r2SCAN run on Zr2AgZn (P4mm, #99) finished: average QTAIM charge of Ag = -0.76 e, average QTAIM charge of Zn = -0.37 e
r2SCAN+rVV10 run on InSb2Se (Pm) finished: nearest-neighbour bond length d(Sb–Se) = 2.62 Å, nearest-neighbour bond length d(In–Se) = 2.73 Å, nearest-neighbour spacing d(Sb–Sb) = 2.88 Å
HSE06 run on CsGeIBr2 (P4/mmm, #123) finished: calculated lowest direct bandgap = 0.68 eV, calculated band gap with SOC = 0.58 eV, calculated Eg^dir (with SOC) = 0.58 eV
r2SCAN+U shifted to the HSE06 gap run on BaNi2(AsO4)2 (R-3, #148) finished: energy at which direct absorption first reaches 1 per micrometre = 5.44 eV, calculated absorption onset relative to the band gap = 0.55 eV, energy at which direct absorption first reaches 10 per micrometre = 5.66 eV, α_dir(589 nm) = 0.00 per μm, ideal PCE at 0.5 μm absorber thickness (direct transitions only) = 0.0 %
r2SCAN run on Cu3Au4 (C2/m, #12) finished: avg. Bader vol. (Cu) = 11.8 Å^3, avg. Bader vol. (Au) = 18.0 Å^3
r2SCAN run on Sc4NiPt2Ag (R-3m, #166) finished: interband ε2 at 3 eV = 6.5, interband ε2 at 5 eV = 10
r2SCAN run on MnZr2TiS6 (R3, #146) finished: volume = 20.3 Å³/atom
r2SCAN+U run on CrRhSbO6 (P42nm) finished: Sb 5p electron count per atom (filled states) = 1.0, centroid of the occupied Sb 5p PDOS (E_VBM = 0) = -6.15 eV, O 2p electron count per atom (filled states) = 5.0, centroid of the occupied O 2p PDOS (E_VBM = 0) = -4.15 eV